[r2SCAN+rVV10] La2Si2O7 glass, one Kr atom, at one cell's bottleneck, in a ring of 5 La, 1 Si and 6 O atoms, centred 1.79 Å from the nearest atom of the undisturbed glass, closest contact Kr to O 2.61 Å (remark: a learned potential made the glass; bonds of the glass change; the energy may include a settling of the glass; a lower path may be missing): hop length = 1.4 Å, largest shift in position of a glass atom from before to after the hop = 1.4 Å, single-jump Ea from the less stable side (coarser settings) = 0.12 eV, single-hop migration barrier from the deeper site (coarser settings) = 0.16 eV
[r2SCAN-D4//ωB97X-D3(BJ)] gas-phase dissociation Hf(OMe)4(PMe3) → Hf(OMe)4 + PMe3 (remark: not checked against measurements): bond dissociation energy D_0 = 0.52 eV
[r2SCAN] a-InGaZnO (In:Ga:Zn = 4:1:1), Ga atom (bonded to 5 O; 2.71 Å from the defect) at interstitial H (charge +1; as a hydroxyl; nearest metals Ga at 2.7 Å, Ga at 2.7 Å, In at 2.8 Å, In at 2.8 Å and In at 3.0 Å) (remark: such values missed their lab check; a learned potential made the glass; the sign means little, as η is near 1): ⁷¹Ga quadrupolar coupling constant C_Q = 12.4 MHz, electric-field-gradient (EFG) asymmetry η = 0.92
[RPBE//rev-vdW-DF2] CH3CHCH2(ads) → CH2CHCH2(ads) + H(ads) on Ni-terminated δ-Ni2Si(100) (axes b < a < c), Si-precovered at 13.4 nm⁻², in-plane cell area 1.05 nm² (remark: the surface itself rearranges; the barrier may be too high, as the path starts above the reactants' lowest state): forward activation barrier from the adsorbed reactant = 1.37 eV, reverse activation barrier from the separately adsorbed products = 1.33 eV
[PBEsol] Cu cluster of 6 atoms on the Si(111) surface, each top Si site bearing a single CH3, lowest-energy isomer identified, without surface reaction (remark: the same calculation in r2SCAN+rVV10 missed its lab check; includes a change of depth between the clusters; rests on an intact structure that is metastable against reacting with the surface): energy to split into supported clusters of 3 and 3 atoms = -2.53 eV
[ωB97M-V//ωB97X-D3(BJ)] gas-phase dissociation ScH(OiPr)2⁻ → ScH(OiPr)⁻ + OiPr (remark: not checked against measurements): ΔE_diss(0 K) = 4.80 eV
[ωB97X-D3(BJ)] vapor-phase oxidative addition (OA) step NiCl2 + CH4 → NiH(CH3)Cl2: first reactant's Hirshfeld charge on nickel = 0.41 e, reacting C-H bond distance in reactant 2 = 1.10 Å, Mayer bond order of the second reactant's reacting carbon–hydrogen bond = 1.00, C Hirshfeld charge (reactant 2) = -0.17 e
[r2SCAN+rVV10] a bilayer of BiTeBr (Te-Bi-Br from the bottom) in AbC CbA stacking, sites lettered from the bottom, anions in capitals (remark: not checked against measurements): total energy minus that of the AbC AcB-stacked structure = 81.61 meV per unit cell, interlayer separation measured between the facing planes of atoms = 3.947 Å, ΔV (top vacuum − bottom vacuum) = -1573.5 mV
[r2SCAN-D4//ωB97X-D3(BJ)] gas-phase silylation reaction SiH2I2 + SiH2Cl2 → SiHCl2SiHI2 + H2 (remark: not checked against measurements): ΔrH(298 K) = 0.3 kJ mol⁻¹
[r2SCAN+rVV10] polar orthorhombic (Pca21) ZrO2 with La on 6.25% of the cation sites, Sc on 6.25% of the cation sites and compensating vacancies on 3.12% of the O sites, stress-free, one quasi-random Zr28La2Sc2O62 cell (remark: a more distorted form of the stress-free polar phase is lower): Bader charge of La (average) = 2.14 e, Bader charge of Zr (average) = 2.68 e, Bader charge of Sc (average) = 2.12 e, Bader charge of O (average) = -1.35 e
[harmonic transition-state theory on r2SCAN+rVV10//rev-vdW-DF2] *HCHO → *HCO + *H on PF3*-precovered Ru(0001), 2.9 PF3* nm⁻², in-plane cell area 1.02 nm² (remark: the same calculation in rev-vdW-DF2 missed its lab check on clean surfaces' barriers; any barrier to entering the layer is left out): log10(reaction probability per collision from the gas) at 300 °C, site blocking by the layer ignored = 0.0
[ωB97M-V//ωB97X-D3(BJ)] the product complex of the gas-phase ligand exchange Ir(acac)(CO)2 + TiCl4 → IrCl(CO)2 + Ti(acac)Cl3, singlet; acac: acetylacetonate (remark: not checked against measurements): enthalpy at 298 K with respect to the infinitely separated reactants = -95.3 kJ mol⁻¹
[r2SCAN] a-InGaZnO (In:Ga:Zn = 1:4:1), O atom (bonded to 2 In and 1 Ga; 3.26 Å from the defect) at interstitial H (charge +1; as a hydroxyl; nearest metals Ga at 2.4 Å, Ga at 2.4 Å, Ga at 2.8 Å, Zn at 3.0 Å and Ga at 3.1 Å) (remark: such values missed their lab check; a learned potential made the glass): nuclear quadrupole coupling constant C_Q of ¹⁷O = 6.55 MHz, electric-field-gradient (EFG) asymmetry η = 0.57
[rev-vdW-DF2] fully H-terminated diamond (111), i.e. one H atop each top-layer C, ordered monolayer of the alkyne C14H26 (C-H* + R-C≡CH → C-CH=CHR*, R = dodecyl), 3.65 molecules per square nanometre, with 1 in the computational cell: tail gauche bond count = 0 per cell, average number of bonds between adsorbate and surface, Nb = 1 per molecule, bond length from the molecule's C to the surface's C = 1.53 Å
[r2SCAN] wurtzite ZnO in P63mc, Ag on Zn's site next to a vacancy of Zn, in its lowest form at each charge (remark: not checked against measurements): trap level Et − Ev (-1/-2) = 0.72 eV, d(ET − EV)/dp, -1/-2 level = 20 meV/GPa, ∂(E_CBM − ε(-1/-2))/∂P = -10 meV/GPa
[HSE06-D3(BJ)//r2SCAN+rVV10] otherwise clean Si(001)-(2×1) with one subsurface P atom directly below the reaction site, reaction SiH2Cl* → SiHCl* + H* (decomposition of an adsorbed fragment; the group's H moves to a surface Si atom that is three or more bonds from its site, and its Si atom bonds to a surface Si atom that is two bonds from its site) at the two atoms of one dimer (Si-SiH2Cl and Si-Cl), A = 2.36 nm² per surface cell (remark: not checked against measurements; a bare dimer is flat rather than buckled in some state; its electronic state is in doubt; the reference surface relaxed to a lower form): reaction energy (ΔE_rxn) = -0.27 eV